PBEsol ΔSCF on r²SCAN+rVV10 geometries predicts that an O atom (in CH4GaO; bonded to H and Ga; accepting an H bond from O) of the adsorbed product of the step O-GaMe2* + H2O → O-GaMe(OH)* + CH4 (earlier: GaMe3 binds at O-H and loses Me as CH4) on hydroxyl-terminated bixbyite In2O3(111) with 3.4 bridging OH groups per square nanometer (0.56 nm⁻² coverage) (remark: not checked against measurements; the product may have lower forms) has an O 1s binding energy shift relative to O bonded to 2 H in gas-phase H2O of -3.76 eV.

LAK ΔSCF on r²SCAN geometries predicts that an O atom (neighbours In at 2.06 Å (which has 5 O), In at 2.14 Å (5 O), In at 2.14 Å (5 O)) in amorphous In-Ga mixed oxide with a molar In-to-Ga ratio of 3:1 (pristine structure from quench run 8) (remark: not checked against measurements; a learned potential made the glass) has an O 1s XPS binding energy shift vs. the mean over O atoms in the defect-free film of -0.35 eV.